Computed values

formula	space group	case	theory	remark	result
gas-phase abstraction Cu(hfac)(vtms) + OH → Cu(Si(CH2)(CH3)2(CHCH2))(hfac) + H2O	-	hfac: hexafluoroacetylacetonate, vtms: vinyltrimethylsilane, SiC5H12	ωB97X-D3(BJ)	-	Δ‡S at 298 K and 1 bar (doublet PES, referenced to separated reactants) -158.2 J/(mol K); ZPE contribution to ΔH‡ relative to the separated reactants on the doublet surface 1.0 kJ mol⁻¹
gaseous C6F5	-	name: pentafluorophenyl radical	G0W0@ωB97X-D3(BJ)//ωB97X-D3(BJ)	not checked against measurements	E_B of occupied level 13 (numbered from the HOMO, degenerate levels grouped) 18.3 eV; E_B of occupied level 14 (numbered from the HOMO, degenerate levels grouped) 18.9 eV; E_B of occupied level 15 (numbered from the HOMO, degenerate levels grouped) 19.8 eV; E_B of occupied level 16 (numbered from the HOMO, degenerate levels grouped) 20.1 eV; E_B of occupied level 17 (numbered from the HOMO, degenerate levels grouped) 20.4 eV; E_B of occupied level 18 (numbered from the HOMO, degenerate levels grouped) 22.2 eV
free-standing Hf0.5Zr0.5O2 slab (parent phase: monoclinic P21/c, orientation: (-111), cation layers: 6)	-	Hf and Zr in alternate planes, with 2 H2O taken up on each face, doped with 2 La for Hf and 1 O vacancy per 44 Å² cell, dopants in the second cation layer at the face with the higher vacuum level before doping	LDA on r²SCAN+rVV10 geometries	not checked against measurements; sensitive to the arrangement of H	change in vacuum level difference upon doping (initially higher-E_vac face minus initially lower-E_vac face) -0.08 eV
hafnium oxide HfO2	#29	nearest-neighbor F_O–Sc_Hf pair, charge +1, spin 1/2, on the O site with 3 Hf at a mean 2.10 Å, about C1 symmetry, nucleus: O with 3 Hf at 2.06 to 2.14 Å, 2.67 Å from the atom with the most spin	r²SCAN on HSE06 geometries	a lower, rearranged state exists; the electron may be partly the host's own; in a test radical the isotropic part was over 25% off the all-electron value	a_iso(¹⁷O) -8.50 MHz; axial component of the ¹⁷O hyperfine tensor, (A∥ − A_iso)/2 -9.86 MHz
α-cristobalite SiO2(101) with 4.9 single silanols per nm²	-	band of the O-H stretch of weakly hydrogen-bonded OH bonded to Si (one mode per cell) at the reacting site after the step O-HfCl3* + glycol → O-HfCl2(OCH2CH2OH)* + HCl (earlier: HfCl4 binds at O-H and loses Cl as HCl), 1.6 nm² cell	r²SCAN+rVV10	the product may have lower forms	bond length averaged over the stretching bonds 0.966 angstrom; Cartesian IFC between the bonded atoms in the bond direction 48.2 eV/Å²; H···O hydrogen bond distance 2.48 angstrom
Si3N4(0001) (β phase, NH2: 6.0 nm⁻², NH: 6.0 nm⁻²)	-	V atom (in Cl2OV; bonded to O and 2 Cl, and to N of the surface) of the adsorbed product of the step N-H* + VOCl3 → N-VOCl2* + HCl, coverage 0.67 per nm²	HSE06 ΔSCF on r²SCAN+rVV10 geometries	not checked against measurements; the product may have lower forms; less sure, as electrons probably drifted into a level that the hole pulls down; less sure for a transition metal in a compound	V 2p3/2 core-level shift relative to V bonded to O and 3 Cl in gas-phase VOCl3 -4.04 eV
4H-SiC	#186	nearest-neighbor Sc_Si–v_C pair, on the hexagonal site of C and the quasi-cubic site of Si, net spin 0 μB at charge -1 and 1 μB at charge -2	HSE06	the spin is unsure	(−/2−) thermodynamic transition level above the valence band edge 2.70 eV; (−/2−) thermodynamic transition level below the conduction band edge 0.44 eV
amorphous In-Zn-O with In:Zn = 1:5	-	Zn atom (neighbours O at 1.98, 2.02, 2.04 and 2.25 Å; H at 1.85 Å; nearest metal In at 3.09 Å; 1.85 Å from the defect) at an O vacancy holding one H (charge -1; as H on metal; the missing O was bonded to 2 In and 1 Zn; nearest metals In at 1.7 Å, Zn at 1.8 Å, In at 2.6 Å, Zn at 2.8 Å and In at 3.0 Å)	r2SCAN	not checked against measurements; a learned potential made the glass; it may ionize in a larger cell; metals trap two of the electrons, and in HSE06 such forms are almost never as stable as charge +1; without the cell's charged background, about 0.2 eV higher per unit of positive charge; with the core hole its sign may differ	initial-state zinc 1s core-electron binding energy minus its mean value in the film without defects -0.08 eV; ΔE_B(Zn 1s, initial state) with respect to the same site in the defect-free cell 0.05 eV
Si(111), with one H on each top Si atom	-	etch step (*Si)3SiH + NF2(g) → (*Si)3Si• + NHF2(g) (NF2• taking H), 1.15 nm² cell	HSE06-D3(BJ)//r²SCAN+rVV10 with a CCSD(T) cluster correction	this method missed its lab check on barriers; semilocal DFT tends to lower or remove radicals' barriers	E_act (adsorbed reactants → TS) 0.71 eV; TS energy relative to isolated reactants 0.62 eV; backward barrier from the surface-bound products 0.65 eV; largest forward energy span between any two states of the reaction profile, including desorption 0.71 eV
Mo(C6H6)(CO)3 adsorbed on Mo(110) precovered with 9.1 NH per nm²	-	1.75 nm² cell	optB88-vdW//rev-vdW-DF2	the same calculation in rev-vdW-DF2 missed its lab check on clean surfaces; the layer rearranges into a lower form than its reference; it may split as it lands	ΔΔE_ads vs. clean surface (positive = weaker binding) 1.57 eV
W(110)/wz-Al0.75Y0.25N(0001)/W(110) heterostructure under short-circuit conditions	-	8 cation planes thick, ordered alloy with zigzag chains of the rarer cation, bcc W strained to fit the film, single domain	spin-polarized r²SCAN+rVV10 on geometries relaxed without spin	the same calculation in HSE06 missed its lab check; the electrode is strained by up to 5.4%; an interface reacted	electron Schottky barrier height with polarization pointing away from the interface 0.77 eV; Φ_n (P pointing toward the interface) 1.62 eV; Schottky barrier for holes Φ_Bp (P away from the contact) 2.53 eV; Φ_p (P pointing toward the interface) 1.67 eV
the reaction Rh(cod)(Cp)* → Rh(cyclo[CCHCHCHCH])(cod)* + H* on Rh(211) precovered with 7.9 O per nm²	-	1.78 nm² cell, cod: 1,5-cyclooctadiene	harmonic transition-state theory on RPBE//rev-vdW-DF2	the surface itself rearranges; the layer rearranges into a higher form than its reference, and a lower one may exist; may be too fast, as any rise to the separated fragments isn't counted	log10(s_r) at 300 °C, with s_r the reactive sticking coefficient without blocking by the layer -33.6